Computed values

| formula | space group | case | functional | remark | calculated band gap Eg [eV] | observed |
|---|---|---|---|---|---|---|
| Hf4AlC2Se | P-6m2 | (11-20) surface, 8.3 Å film | HISS | - | 0.00 | - |
| Ga2TeS | C2/m | - | PBEsol+D3(BJ) | - | 0.63 | - |
| LaRuGe(1 0 0) | #129 | 4.3 Å film | DFT-HSE06 | - | 0.00 | - |
| K4Pd2Te3Se | #8 | - | r2SCANh | - | 1.64 | - |
| CuTa2O6 | #2 | - | r2SCAN+SOC | not the ground state | 1.17 | CuTa2O6 (phase not stated): band gap 2.4 eV (approximate) |
| CoPS | P21/c | (010) surface, 13.4 Å film | HISS | - | 1.30 | bulk CoPS (pyrite-type derivative, tetragonal): band gap 0.4 eV (298 K) |
| Hf4Fe | - | (100) film, about 12 Å thick, with Sc for the outermost Hf | DFT-r2SCAN | - | 0.00 | - |
| AgBS2 | - | (001) thin film, about 9 Å thick (on the ordered crystal's own axes), with Te for the outermost S | DFT-PBEsol | - | 1.51 | - |
| SrYO(1 1 0) | #12 | 7.8 Å film | DFT-PBEsol | - | 0.00 | - |
| BaCaZnIn(1 1 0) | #216 | 5.5 Å film | DFT-r2SCAN | - | 0.00 | - |
| Fe2Co2Ge | - | (0001) film, about 12 Å thick (on the ordered crystal's own axes), with Mn for the outermost Fe | PBEsol+DMFT | - | 0.00 | - |
| PuPt2Si2 | #129 | - | DFT-r2SCAN | not the ground state | 0.00 | - |
| SrSnF6 | #225 | - | DFT-HSE06 | - | 8.10 | - |
| Ti2NbMoC4(11-20) | #166 | 6.1 Å film | HISS | - | 0.00 | - |
| VWTaC3(11-20) | #156 | 7.6 Å film | HISS+SOC | - | 0.00 | - |
| SrCuInS3(0 0 1) | #11 | 8.1 Å film | DFT-PBEsol | - | 0.48 | - |
| Hf2RuGe2(1 0 0) | #127 | 12.8 Å film | DFT-HSE06 | - | 0.00 | - |
| K3ScF6 | #12 | - | DFT-r2SCAN | - | 7.49 | - |
| In3GaAl4Sb3As5 | #6 | - | evGW0@r2SCAN | - | 1.05 | - |
| Hf6PdGa2(10-10) | #189 | 20.2 Å film | DFT-r2SCAN | - | 0.00 | - |
| Nb2Co | #140 | - | DFT-HSE06 | - | 0.00 | - |
| CdSnO3 | #11 | - | DFT-HSE06 | - | 2.49 | CdSnO3 (perovskite): band gap 3.0 eV |
| Pt2Ni3(1 0 1) | #139 | 5.3 Å film | DFT-HSE06 | - | 0.00 | - |
| HfSn2GeO8 | #65 | - | LAK | - | 2.87 | - |